Calculated properties

Task: estimate the HSE06 ΔSCF on r2SCAN+rVV10 geometries result for a C atom (in C4H11HfN2; bonded to 2 H, N and Hf) of the adsorbed product of the step O-Hf(NMe2)3* → O-Hf(NMe2)(NMeCH2)* + HNMe2 (earlier: Hf(NMe2)4 binds at O-H and loses NMe2 as HNMe2) on hydroxyl-covered monoclinic HfO2(-111) with OH densities of 2.3 nm⁻² (terminal) and 2.3 nm⁻² (bridging) (coverage 0.76 per nm²) (remark: not checked against measurements; the product may have lower forms).
Answer: C 1s core-level shift (CLS) vs. C bonded to 3 H and N in gas-phase TDMAH, averaged over 8 such atoms -2.28 eV

Q: What does HSE06 ΔSCF on r2SCAN+rVV10 geometries give for a C atom (in C2H5; bonded to 2 H and C, and to Zr of the surface; C-C 1.52 Å, C-surface Zr 2.27 Å) of the adsorbed product of the step ZnEt* → Zn* + Et* (earlier: ZnEt2 dissociates at its bond to Et) on bare monoclinic-phase ZrO2 (-111) substrate (coverage 0.75 per nm²) (remark: not checked against measurements; the product may have lower forms)?
A: The C 1s CLS referenced to C bonded to 3 H and C in the free ZnEt2 molecule is -2.75 eV.

Q: What does r2SCAN ΔSCF on r2SCAN+rVV10 geometries give for a C atom (in C5H7O2; bonded to 3 H and C; one of 2 alike) of reacted acetylacetone (enol) (split into C5H7O2 (on La) and H (on O)) on La2O3(0001) (hexagonal, hydroxylated, 10.0 OH/nm²) (coverage 0.83 per nm²) (remark: not checked against measurements; one of several forms of this termination; the surface is metastable, as it has a lower form; other products may be lower; a little less sure, as it converged slowly)?
A: The C 1s chemical shift relative to C bonded to 3 H and C in gas-phase Hacac, mean of 2 such atoms is -1.90 eV and the final-state (screening) part of the C 1s shift (relative to C bonded to 3 H and C in gaseous Hacac, a mean over 2 such atoms) is -1.18 eV.

Task: estimate the r2SCAN ΔSCF on r2SCAN+rVV10 geometries result for a C atom (bonded to H and 2 C, and to Mo of the surface; C-C 1.43 to 1.45 Å, C-surface Mo 2.20 Å; one of 2 alike) of intact adsorbed pyridine on clean Mo(110) (coverage 0.89 per nm²) (remark: not checked against measurements).
Answer: core-level C 1s binding-energy shift (relative to C bonded to H and 2 C in gaseous pyridine, the lower in binding energy of 2 such, after adding the adsorbate-free surface's work function) -2.09 eV, initial-state part of the C 1s shift (relative to C bonded to H and 2 C in gaseous pyridine, the lower in binding energy of 2 such, after adding the adsorbate-free surface's work function) 0.90 eV and final-state (screening) part of the C 1s shift (relative to C bonded to H and 2 C in gaseous pyridine, the lower in binding energy of 2 such, after adding the adsorbate-free surface's work function) -2.99 eV